{"compound": "β-Si₃N₄(101̄0) with 4.5 NH₂ and 4.5 NH per nm², after adsorbing 0.8 HF per nm²", "system": "simulation cell with a 1.32 nm² cross-section parallel to the surface", "method": "r2SCAN+rVV10", "remark": "from a provisional projection", "initial-state average ICOHP of the back bonds to N left unbroken, for surface Si that gains 1 added F neighbors [eV]": -8.15, "bond-averaged ICOHP for intact back bonds from surface Si with 1 added F to neighboring N, after modification [eV]": -8.62}